| compound | case | method | remark | result |
|---|---|---|---|---|
| P-stacked heterobilayer of GaSe-structured AlSe over PtSe2 with the AbC BccB stacking sequence | site order bottom to top, uppercase = anion, coherently strained layers | rev-vdW-DF2 with spin-orbit coupling | not checked against measurements | valence band maximum with respect to the top-side vacuum level, at 0.25 of the Γ→K distance -5.463 eV; layer 1 character of the valence-band maximum (bottom layer = 1) 76 %; layer 2 character of the valence-band maximum (bottom layer = 1) 24 %; conduction band edge position Ec relative to the upper vacuum level, at 0.48 of the way from the zone center to M -4.373 eV; fraction of the CBM state localized on layer 1 from the bottom 96 %; fraction of the CBM state localized on layer 2 from the bottom 4 % |
| AbC AcB-stacked antiparallel bilayer MgCl2 | bottom-up stacking notation, uppercase anions | rev-vdW-DF2 with spin-orbit coupling | not checked against measurements | valence band maximum with respect to the top-side vacuum level, at 0.21 of the Γ→K distance -8.304 eV; layer 1 character of the valence-band maximum (bottom layer = 1) 49 %; layer 2 character of the valence-band maximum (bottom layer = 1) 51 %; conduction band minimum at Γ relative to the top vacuum level -2.563 eV; fraction of the CBM state localized on layer 1 from the bottom 51 %; fraction of the CBM state localized on layer 2 from the bottom 49 % |
| bilayer of H-MoSeTe (Se-Mo-Te from the bottom) in AbA CbC stacking | bottom-up stacking notation, uppercase anions | optB86b-vdW | not checked against measurements | energy of the valence band top measured from the vacuum level above -4.422 eV; CBM energy referenced to the top-surface vacuum level -3.602 eV |
| ZrSSe on ZrSe2 with the S plane at the interface (S-Zr-Se upward), AbC BcA stacking | site order bottom to top, uppercase = anion, coherently strained layers | rev-vdW-DF2 | not checked against measurements | energy of the valence band top measured from the vacuum level above -5.769 eV; CBM energy referenced to the top-surface vacuum level -5.548 eV |
| a parallel bilayer of CdI2-type CaBr2 in AbC BcA stacking | sites lettered from the bottom, anions in capitals | rev-vdW-DF2 | not checked against measurements | energy of the valence band top measured from the vacuum level above -7.572 eV; CBM energy referenced to the top-surface vacuum level -2.922 eV |
| a bilayer of ZrSSe (Se-Zr-S from the bottom) on PtSe2 in AbC BaC stacking | sites lettered from the bottom, anions in capitals, strained to a common lattice | optB86b-vdW | not checked against measurements | energy of the valence band top measured from the vacuum level above -5.711 eV; CBM energy referenced to the top-surface vacuum level -5.322 eV |
| parallel CdBr2 homobilayer with the stacking sequence AbC BcA | bottom-up stacking notation, uppercase anions | rev-vdW-DF2 | not checked against measurements | energy of the valence band top measured from the vacuum level above -7.317 eV; CBM energy referenced to the top-surface vacuum level -4.408 eV |
| bilayer of HfSSe (S-Hf-Se from the bottom) on HfSSe (Se-Hf-S from the bottom) in AcB AcB stacking | bottom-up stacking notation, uppercase anions | r2SCAN+rVV10 | not checked against measurements | VBM at Γ relative to the vacuum level above -6.138 eV; layer 1 character of the valence-band maximum (bottom layer = 1) 50 %; layer 2 character of the valence-band maximum (bottom layer = 1) 50 %; CBM at M vs. vacuum (top surface) -5.061 eV; fraction of the CBM state localized on layer 1 from the bottom 50 %; fraction of the CBM state localized on layer 2 from the bottom 50 % |
| single SnSe2 sheet on a polar monolayer In2Te3 substrate of the α-In2Se3 structure type | 2×2 on √3×√3 R30°, polar layer lattice-matched by strain and polarized away from SnSe2, contact on its octahedral side | rev-vdW-DF2 | not checked against measurements | energy of the valence band top measured from the vacuum level above -5.907 eV; CBM energy referenced to the top-surface vacuum level -5.497 eV |
| bilayer GaSe-type In2SSe, AbbA CbbC stacking, top layer flipped relative to the bottom one so that S faces S, top layer S-In-In-Se from the bottom | bottom-up stacking notation, uppercase anions | r2SCAN+rVV10 | not checked against measurements | valence band maximum with respect to the top-side vacuum level, at 0.11 of the Γ→K distance -6.058 eV; layer 1 character of the valence-band maximum (bottom layer = 1) 50 %; layer 2 character of the valence-band maximum (bottom layer = 1) 50 %; conduction band minimum at Γ relative to the top vacuum level -4.400 eV; fraction of the CBM state localized on layer 1 from the bottom 50 %; fraction of the CBM state localized on layer 2 from the bottom 50 % |
| single quintuple layer of AlInSe3 in the α-In2Se3 type with Se-Al-Se-In-Se atomic sheets from the bottom | polarization-flipped form with the fourfold metal on top, at the lattice of the polar form with the fourfold metal at the bottom | r2SCAN+rVV10 | not checked against measurements | VBM energy at K with the top-side vacuum level set to zero -5.492 eV; conduction band minimum at Γ relative to the top vacuum level -3.700 eV |
| bilayer of HfSSe (Se-Hf-S from the bottom) on HfSe2 in AbC AcB stacking | site order bottom to top, uppercase = anion, coherently strained layers | r2SCAN+rVV10 | not checked against measurements | VBM at Γ relative to the vacuum level above -5.693 eV; layer 1 character of the valence-band maximum (bottom layer = 1) 99 %; layer 2 character of the valence-band maximum (bottom layer = 1) 1 %; CBM at M vs. vacuum (top surface) -4.927 eV; fraction of the CBM state localized on layer 1 from the bottom 0.00 %; fraction of the CBM state localized on layer 2 from the bottom 100 % |
| bilayer of GaSe-type GaInSe2 (Se-Ga-In-Se from the bottom) on ZrSe2 in AbC BaaB stacking | site order bottom to top, uppercase = anion, coherently strained layers | r2SCAN+rVV10 | not checked against measurements | valence band maximum with respect to the top-side vacuum level, at 0.18 of the Γ→K distance -6.252 eV; layer 1 character of the valence-band maximum (bottom layer = 1) 18 %; layer 2 character of the valence-band maximum (bottom layer = 1) 82 %; CBM at M vs. vacuum (top surface) -5.457 eV; fraction of the CBM state localized on layer 1 from the bottom 99 %; fraction of the CBM state localized on layer 2 from the bottom 1 % |
| bilayer of WSiGeN4 (N-Ge-N-W-N-Si-N from the bottom) on MoSi2N4 in AbBcBbA CaAbAaC stacking | site order bottom to top, uppercase = anion, coherently strained layers | optB86b-vdW | not checked against measurements | energy of the valence band top measured from the vacuum level above -4.982 eV; CBM energy referenced to the top-surface vacuum level -3.448 eV |
| single GaSe sheet placed on a single polar sheet of CuBiP2Se6 | cells: √3×√3 on 1×1, rotation: 30°, strained to fit: polar layer, its dipole: away from GaSe, its contact side: without Cu | optB86b-vdW | not checked against measurements | energy of the valence band top measured from the vacuum level above -5.810 eV; CBM energy referenced to the top-surface vacuum level -4.671 eV |
| monolayer Al2S2Se in the α-In2Se3 structure with atomic sequence S–Al–S–Al–Se from bottom to top | polarization-flipped form with the fourfold metal on top, at the lattice of the polar form with the fourfold metal at the bottom | HSE06 on r2SCAN+rVV10 geometries | not checked against measurements | VBM with respect to the top-side vacuum level (at 0.24 of the way from Γ to M) -5.797 eV; CBM at M vs. vacuum (top surface) -2.521 eV |
| an SnS-type monolayer of Si2SeTe (Si and Se above, Si and Te below) | relaxed from a polar start | r²SCAN | not checked against measurements; another form is lower than the polar one | energy of the valence band top measured from the vacuum level above -4.776 eV; CBM energy referenced to the top-surface vacuum level -3.669 eV |
| monolayer PtSe2 on a polar monolayer of α-In2Se3-type In2Te3 | 2×2 on √3×√3 cells, rotated by 30°, the polar layer strained to fit, the polar layer's dipole towards PtSe2, which lies on its fourfold side | HSE06 on r2SCAN+rVV10 geometries | not checked against measurements | valence band maximum relative to the vacuum above (at 0.40 of the way from Γ to K in the supercell's folded zone) -4.902 eV; layer 1 character of the valence-band maximum (bottom layer = 1) 100 %; layer 2 character of the valence-band maximum (bottom layer = 1) 0.00 %; conduction band edge at M in the supercell's folded zone, relative to the vacuum above -4.150 eV; fraction of the CBM state localized on layer 1 from the bottom 6 %; fraction of the CBM state localized on layer 2 from the bottom 94 % |
| two GaSe-type In2SeTe layers, Se-In-In-Te (from the bottom) on Te-In-In-Se (from the bottom), AbbA BaaB stacked | bottom-up stacking notation, uppercase anions | optB86b-vdW | not checked against measurements | energy of the valence band top measured from the vacuum level above -5.388 eV; CBM energy referenced to the top-surface vacuum level -4.516 eV |
| a bilayer of ZrSSe (Se-Zr-S from the bottom) on GaSe in AbbA CaB stacking | sites lettered from the bottom, anions in capitals, strained to a common lattice | rev-vdW-DF2 with spin-orbit coupling | not checked against measurements | valence band maximum with respect to the top-side vacuum level, at 0.14 of the Γ→K distance -5.800 eV; layer 1 character of the valence-band maximum (bottom layer = 1) 83 %; layer 2 character of the valence-band maximum (bottom layer = 1) 17 %; CBM at M vs. vacuum (top surface) -5.297 eV; fraction of the CBM state localized on layer 1 from the bottom 1 %; fraction of the CBM state localized on layer 2 from the bottom 99 % |
| 2L WSSe (SWSe–SeWS, AbA BcB stacking) | -4% in-plane biaxial strain, sites labeled bottom to top, uppercase for anions and lowercase for cations | HSE06 on r2SCAN+rVV10 geometries | not checked against measurements | VBM energy at K with the top-side vacuum level set to zero -6.082 eV; layer 1 character of the valence-band maximum (bottom layer = 1) 1 %; layer 2 character of the valence-band maximum (bottom layer = 1) 99 %; conduction band minimum at 0.53 of the way along Γ–K relative to the top vacuum level -4.135 eV; fraction of the CBM state localized on layer 1 from the bottom 54 %; fraction of the CBM state localized on layer 2 from the bottom 46 % |
| bilayer of GaSe-type Ga2SeTe (Se-Ga-Ga-Te from the bottom) on ZrSe2 in AbC BaaB stacking | site order bottom to top, uppercase = anion, coherently strained layers | LDA | not checked against measurements; rough, as the gap is nearly or fully closed | energy of the valence band top measured from the vacuum level above -4.878 eV; CBM energy referenced to the top-surface vacuum level -4.879 eV |
| AbBcA BaCcB-stacked bilayer In2S3 (α-In2Se3 structure) with the tetrahedral sides facing outward | -4% in-plane biaxial strain, sites labeled bottom to top, uppercase for anions and lowercase for cations | rev-vdW-DF2 | not checked against measurements; a layer's own planes slip at some shifts, so it may keep its form only by symmetry | energy of the valence band top measured from the vacuum level above -5.419 eV; CBM energy referenced to the top-surface vacuum level -4.457 eV |
| bilayer ZnBr2 on PtSe2 (CdI2-type, parallel, AbC AbC) | site order bottom to top, uppercase = anion, coherently strained layers | rev-vdW-DF2 with spin-orbit coupling | not checked against measurements | VBM at Γ relative to the vacuum level above -5.476 eV; layer 1 character of the valence-band maximum (bottom layer = 1) 100 %; layer 2 character of the valence-band maximum (bottom layer = 1) 0.00 %; conduction band edge position Ec relative to the upper vacuum level, at 0.44 of the way from the zone center to M -4.321 eV; fraction of the CBM state localized on layer 1 from the bottom 97 %; fraction of the CBM state localized on layer 2 from the bottom 3 % |
| bilayer of HfSSe (Se-Hf-S from the bottom) on ZrS2 in AbC BaC stacking | site order bottom to top, uppercase = anion, coherently strained layers | rev-vdW-DF2 with spin-orbit coupling | not checked against measurements | VBM at Γ relative to the vacuum level above -5.764 eV; layer 1 character of the valence-band maximum (bottom layer = 1) 0.00 %; layer 2 character of the valence-band maximum (bottom layer = 1) 100 %; CBM at M vs. vacuum (top surface) -5.521 eV; fraction of the CBM state localized on layer 1 from the bottom 98 %; fraction of the CBM state localized on layer 2 from the bottom 2 % |
| bilayer of α-In2Se3-type Al2Te3 (fourfold side down) in AbBcA CbBaC stacking | bottom-up stacking notation, uppercase anions | r2SCAN+rVV10 | not checked against measurements; rough, as the gap is nearly or fully closed | VBM with respect to the top-side vacuum level (at 0.26 of the way from Γ to M) -5.854 eV; layer 1 character of the valence-band maximum (bottom layer = 1) 0.00 %; layer 2 character of the valence-band maximum (bottom layer = 1) 100 %; CBM at M vs. vacuum (top surface) -5.810 eV; fraction of the CBM state localized on layer 1 from the bottom 98 %; fraction of the CBM state localized on layer 2 from the bottom 2 % |
| GaSe multilayer of 4 layers stacked AbbA-CaaC-BccB-CbbC | bottom-up stacking notation, uppercase anions | optB86b-vdW | not checked against measurements | energy of the valence band top measured from the vacuum level above -5.382 eV; CBM energy referenced to the top-surface vacuum level -4.266 eV |
| bilayer of GaSe-type Ga2SSe (S-Ga-Ga-Se from the bottom) on SnS2 in AbC BaaB stacking | site order bottom to top, uppercase = anion, coherently strained layers | optB86b-vdW | not checked against measurements | energy of the valence band top measured from the vacuum level above -5.974 eV; CBM energy referenced to the top-surface vacuum level -5.165 eV |
| P-stacked heterobilayer of GaSe-structured AlS over PtS2 with the AbC BccB stacking sequence | site order bottom to top, uppercase = anion, coherently strained layers | r2SCAN+rVV10 | not checked against measurements | valence band maximum with respect to the top-side vacuum level, at 0.27 of the Γ→K distance -6.209 eV; layer 1 character of the valence-band maximum (bottom layer = 1) 50 %; layer 2 character of the valence-band maximum (bottom layer = 1) 50 %; conduction band edge position Ec relative to the upper vacuum level, at 0.46 of the way from the zone center to M -4.517 eV; fraction of the CBM state localized on layer 1 from the bottom 98 %; fraction of the CBM state localized on layer 2 from the bottom 2 % |
| 6-layer MoS2 with the layer registry AbA/BcB/AbA/CaC/AbA/BcB | bottom-up stacking notation, uppercase anions | rev-vdW-DF2 | not checked against measurements | energy of the valence band top measured from the vacuum level above -5.568 eV; CBM energy referenced to the top-surface vacuum level -4.660 eV |
| monolayer In2Se2Te in the α-In2Se3 structure with atomic sequence Se–In–Se–In–Te from bottom to top | polarization-flipped form with the fourfold metal on top, at the lattice of the polar form with the fourfold metal at the bottom | PBEsol | not checked against measurements | energy of the valence band top measured from the vacuum level above -5.033 eV; CBM energy referenced to the top-surface vacuum level -3.690 eV |
| a bilayer of α-In2Se3-type In2Te3 (fourfold side down) on α-In2Se3-type In2Te3 (fourfold side up) in AcBbA BcCaB stacking | sites lettered from the bottom, anions in capitals | r2SCAN+rVV10 | not checked against measurements; a layer's own planes slip at some shifts, so it may keep its form only by symmetry | VBM with respect to the top-side vacuum level (at 0.29 of the way from Γ to M) -5.792 eV; layer 1 character of the valence-band maximum (bottom layer = 1) 1 %; layer 2 character of the valence-band maximum (bottom layer = 1) 99 %; conduction band minimum at Γ relative to the top vacuum level -5.002 eV; fraction of the CBM state localized on layer 1 from the bottom 50 %; fraction of the CBM state localized on layer 2 from the bottom 50 % |